Calculated properties

Compound  Symmetry  Theory  Formation energy [eV per atom]
Ba2ZnO2I2  C2/m  HSEsol  -2.14
Sr3SiO  Pnma  DFT-r2SCAN  -1.49